DFT results

Compound	System	Method	Remark	Hf 4f7/2 binding energy (referenced to the vacuum level of the adsorbate-free surface, calibrated to one measured line) [eV]
hydroxylated (-111) surface of monoclinic HfO2 with 2.3 terminal and 2.3 bridging OH groups per nm²	surface Hf atom (bonded to 6 O, and to O of the adsorbate; 1.6 Å below the adsorbate-free surface's top heavy atom; one of 2 alike) beside intact adsorbed Si(OEt)4, coverage 0.76 per nm²	r2SCAN ΔSCF on r2SCAN+rVV10 geometries	its lab check passed, but had no case like this; its calibration, in a metal, may not carry over; less sure for a transition metal in a compound	21.32